First-principles data

formula  space group  functional  result
GdSnGe  Cmcm  r²SCAN  total DOS at the Fermi energy calculated with SOC 0.43 per eV per atom
BaTbPuO$_{6}$  P$\bar{3}$1c  r²SCAN  valence-band hole effective mass within the ab plane 7.2 m₀; hole mass parallel to the c-axis 2.4 m₀
TaTl$_{3}$Po$_{4}$  I$\bar{4}$3m  r2SCAN+rVV10 shifted to the HSE06 gap  refractive index in the long-wavelength limit 3.37; ε$_{inf}$ 11.4; refractive index at 589 nm 4.68; threshold energy for direct absorption of 1 per micrometer 1.87 eV; calculated absorption onset energy minus bandgap 0.31 eV; threshold energy for direct absorption of 10 per micrometer 2.03 eV
Rb$_{2}$LiGaBr$_{6}$  Fm$\bar{3}$m  r2SCAN + spin-orbit coupling  SO split-off energy 0.31 eV; spin-splitting energy ΔE (VB) 0.00 meV; valence-band spin-splitting constant 0.00 eV Å; energy separation of the spin-split conduction bands 0.00 meV; spin-splitting strength α in the conduction band 0.00 eV Å
YNp$_{5}$P$_{6}$  C2/m  r²SCAN  volume per atom 23.8 Å³ per atom
CHKN4O  P21/c  HSE  calculated minimum direct band gap 5.03 eV; calculated SOC-corrected band gap 5.03 eV
Cs$_{2}$Bi$_{2}$NpS$_{6}$  C2/m  r2SCAN+rVV10  m$_{h}$* (9° from c*) 9.5 m₀; effective hole mass parallel to b 18 m₀
Na$_{3}$Sr$_{3}$GaAs$_{4}$  P6$_{3}$mc  r2SCAN+rVV10  hydrostatic pressure coefficient of the energy gap 3.8 meV/GPa; calculated band-gap deformation potential dE_g/d ln V -0.14 eV; calculated a$_{V}$ (lowest direct gap) -0.14 eV; bulk modulus 37.8 GPa
Sr$_{4}$Fe$_{4}$O$_{11}$  Cmmm  r2SCAN+U  magnetic moment per atom 0.00 Bohr magnetons per atom
Ca$_{4}$AgAuN  Cmcm  r²SCAN  reflectance at 450 nm 22 %; reflectance at 550 nm 55 %; reflectance at 633 nm 34 %; reflectance at 650 nm 40 %
Ag2ZnSbS4  I-4  r²SCAN  magnetic moment on the antimony atom 0.08 μ_B; magnetic moment on the sulfur atom 0.12 μ_B
Ge$_{2}$As$_{2}$Se$_{5}$  P$\bar{3}$m1  r2SCAN+rVV10  bulk modulus K 45 GPa
La$_{2}$CrSbO$_{7}$  Imma  r2SCAN+U  effective mass of electrons 0.84 m₀
BaRhIn$_{4}$  Cmcm  r²SCAN  bandwidth of hyperbolic dispersion 0.00 eV; average interband ε₂ between 800 and 2500 nm 49
Mg$_{3}$AsN  P4/mbm  r²SCAN  d$_{NN}$(Mg–N) 2.11 Å; d$_{NN}$(Mg–As) 2.85 Å
Nb$_{6}$PtGe  Pm$\bar{3}$  r²SCAN  calculated SOC-corrected band gap 0.00 eV